DFT results

- niobium diarsenide (NbAs$_2$) (C2/m, monoclinic): r²SCAN calculated density 7.38 g/cc, formation energy with respect to competing phases -80 meV atom⁻¹, cohesive energy (E$_{coh}$) 4.67 eV/atom, total density of states (TDOS) at E$_F$ 0.07 per eV per atom; vs measured: density 7.41 g/cm³ (monoclinic)
- MgCdSn$_2$P$_4$ (I-4, tetragonal): r²SCAN calculated density 4.09 g/cc, formation energy with respect to competing phases -1 meV atom⁻¹, cohesive energy (E$_{coh}$) 3.15 eV/atom
- GaNb3O9 (Pmc21), element: Nb: r²SCAN, with a core hole mean Nb 3d5/2 core-level binding energy from core-hole calculations 204.55 eV, largest Nb 3d5/2 core-level shift between any two sites 0.22 eV
- Pt5Ge (C2/m): linear response in PBEsol electron-phonon coupling constant λ 0.32
- Th2CN (R-3m): LDA bulk elastic modulus 169 GPa
- (210) BaSn$_3$S$_4$ surface (P2$_1$/c, monoclinic): r²SCAN+rVV10 surface energy γ 0.36 J/m2
- kesterite Ag$_2$ZnSnTe$_4$: G0W0 with spin-orbit coupling calculated band gap E$_g$ 0.72 eV
- zinc-blende GeSi (F-43m): r²SCAN+rVV10 calculated density 3.95 g/cc, formation energy with respect to competing phases 13 meV atom⁻¹, cohesive energy (E$_{coh}$) 4.43 eV/atom